DFT results

According to r2SCAN+rVV10, orthorhombic Si1 Te4 V4 [Pbam, no. 55] has an occupied Te 5p band center relative to the Fermi level of -2.99 eV. At the r2SCAN+rVV10 level, monoclinic As1 Bi2 La6 Te3 [C2/m, no. 12] shows an occupied Bi 6p band center relative to the Fermi level of -2.30 eV, a number of 4s electrons per arsenic atom in filled states of 1.5, an occupied As 4s band center relative to the Fermi level of -10.63 eV, a number of 4p electrons per arsenic atom in filled states of 3.8, an occupied As 4p band center relative to the Fermi level of -2.68 eV and a number of 5s electrons per tellurium atom in filled states of 1.6. According to r2SCAN+rVV10, monoclinic Cu1 Hg1 I6 U1 [C2, no. 5] has an occupied U 5f band center relative to the Fermi level of -0.45 eV, a number of 5p electrons per iodine atom in filled states of 5.3 and an occupied I 5p band center relative to the Fermi level of -2.84 eV. At the r2SCAN+rVV10 level, orthorhombic Ba2 Ge1 Sb1 Te5 [Cmc21, no. 36] shows an occupied Sb 5s band center relative to the Fermi level of -9.33 eV, a number of 5p electrons per antimony atom in filled states of 2.7, a number of 5s electrons per tellurium atom in filled states of 1.8, an occupied Te 5s band center relative to the Fermi level of -11.26 eV, a number of 5p electrons per tellurium atom in filled states of 4.7 and an occupied Te 5p band center relative to the Fermi level of -2.69 eV. According to r2SCAN+rVV10, rhombohedral Bi1 Sc1 Se1 Y1 [R3m, no. 160] has an occupied Bi 6p band center relative to the Fermi level of -2.30 eV, a number of 4p electrons per selenium atom in filled states of 4.7 and an occupied Se 4p band center relative to the Fermi level of -4.85 eV. At the r2SCAN+U+rVV10 level, monoclinic Ag1 Br5 Mn1 Tl1 [C2/c, no. 15] shows an occupied Mn 3d band center relative to the Fermi level of -3.74 eV, a number of 4p electrons per bromine atom in filled states of 5.5 and an occupied Br 4p band center relative to the Fermi level of -2.06 eV. According to r2SCAN, monoclinic As2 P3 Se1 Y6 [C2/m, no. 12] has an occupied P 3p band center relative to the Fermi level of -3.00 eV, a number of 4p electrons per selenium atom in filled states of 4.7 and an occupied Se 4p band center relative to the Fermi level of -4.50 eV. According to r2SCAN+rVV10, cubic Bi1 In1 Mg1 [F-43m, no. 216] has an occupied Bi 6p band center relative to the Fermi level of -2.63 eV. At the r2SCAN level, tetragonal C2 Fe1 La1 Mn1 [I-4m2, no. 119] shows an occupied Fe 3d band center relative to the Fermi level of -2.77 eV, a number of 2p electrons per carbon atom in filled states of 3.3 and an occupied C 2p band center relative to the Fermi level of -4.26 eV. According to r2SCAN, orthorhombic C1 La3 S2 [Fddd, no. 70] has an occupied S 3p band center relative to the Fermi level of -4.21 eV. At the r2SCAN+rVV10 level, monoclinic As1 La6 P3 Se2 [C2/m, no. 12] shows an occupied As 4p band center relative to the Fermi level of -2.27 eV, a number of 3p electrons per phosphorus atom in filled states of 3.8, an occupied P 3p band center relative to the Fermi level of -2.50 eV, a number of 4p electrons per selenium atom in filled states of 4.5 and an occupied Se 4p band center relative to the Fermi level of -4.02 eV. At the r2SCAN level, cubic Ga1 S8 W4 [F-43m, no. 216] shows an occupied S 3p band center relative to the Fermi level of -4.34 eV. At the r2SCAN+rVV10 level, tetragonal Bi8 La4 Rh3 [P-4m2, no. 115] shows an occupied Bi 6s band center relative to the Fermi level of -10.87 eV, a number of 6p electrons per bismuth atom in filled states of 3.3 and an occupied Bi 6p band center relative to the Fermi level of -2.53 eV. According to r2SCAN, tetragonal La2 Mn3 P4 Rh1 [P-4m2, no. 115] has an occupied Rh 4d band center relative to the Fermi level of -3.28 eV, a number of 3p electrons per phosphorus atom in filled states of 3.9 and an occupied P 3p band center relative to the Fermi level of -4.07 eV. At the r2SCAN+rVV10 level, Tl5AsTe [P21/m] shows an occupied As 4p band center relative to the Fermi level of -2.32 eV, a number of 5s electrons per tellurium atom in filled states of 1.7, an occupied Te 5s band center relative to the Fermi level of -11.10 eV, a number of 5p electrons per tellurium atom in filled states of 4.3 and an occupied Te 5p band center relative to the Fermi level of -2.48 eV. At the r2SCAN level, hexagonal Au1 C2 Sc4 Si1 [P-6m2, no. 187] shows an occupied C 2p band center relative to the Fermi level of -2.23 eV. At the r2SCAN+rVV10 level, rhombohedral Bi3 Sn1 Te4 Y8 [R-3m, no. 166] shows an occupied Bi 6s band center relative to the Fermi level of -11.50 eV, a number of 6p electrons per bismuth atom in filled states of 3.9, an occupied Bi 6p band center relative to the Fermi level of -2.91 eV, a number of 5s electrons per tellurium atom in filled states of 1.6, an occupied Te 5s band center relative to the Fermi level of -12.73 eV and a number of 5p electrons per tellurium atom in filled states of 4.6. According to r2SCAN+rVV10, orthorhombic Eu1 Hg1 Rb1 Se3 [Cmcm, no. 63] has an occupied Hg 5d band center relative to the Fermi level of -6.65 eV, a number of 4p electrons per selenium atom in filled states of 4.8 and an occupied Se 4p band center relative to the Fermi level of -1.61 eV. According to r2SCAN+rVV10, monoclinic Sn5 Te7 [C2/m, no. 12] has an occupied Te 5p band center relative to the Fermi level of -2.58 eV. According to r2SCAN, monoclinic C1 Co2 Ge1 La2 Sn1 [Cm, no. 8] has an occupied Sn 5s band center relative to the Fermi level of -7.60 eV, a number of 5p electrons per tin atom in filled states of 2.8, an occupied Sn 5p band center relative to the Fermi level of -2.50 eV, a number of 4s electrons per germanium atom in filled states of 1.5, an occupied Ge 4s band center relative to the Fermi level of -8.67 eV and a number of 4p electrons per germanium atom in filled states of 2.9. At the r2SCAN+rVV10 level, La7AsP5 [Cmcm] shows an occupied As 4p band center relative to the Fermi level of -2.56 eV, a number of 3p electrons per phosphorus atom in filled states of 3.8 and an occupied P 3p band center relative to the Fermi level of -2.43 eV. At the r2SCAN+rVV10 level, orthorhombic Bi4 La5 Te1 [Immm, no. 71] shows an occupied Bi 6p band center relative to the Fermi level of -2.18 eV, a number of 5s electrons per tellurium atom in filled states of 1.6, an occupied Te 5s band center relative to the Fermi level of -12.04 eV, a number of 5p electrons per tellurium atom in filled states of 4.5 and an occupied Te 5p band center relative to the Fermi level of -3.80 eV. At the r2SCAN+rVV10 level, monoclinic In1 Se1 Te2 [P21/m, no. 11] shows an occupied Te 5p band center relative to the Fermi level of -3.19 eV, a number of 4p electrons per selenium atom in filled states of 4.5 and an occupied Se 4p band center relative to the Fermi level of -3.50 eV. At the r2SCAN level, Zr4C2SbTe [P-6m2] shows an occupied Sb 5p band center relative to the Fermi level of -3.09 eV, a number of 5s electrons per tellurium atom in filled states of 1.7, an occupied Te 5s band center relative to the Fermi level of -12.40 eV, a number of 5p electrons per tellurium atom in filled states of 4.4 and an occupied Te 5p band center relative to the Fermi level of -4.07 eV.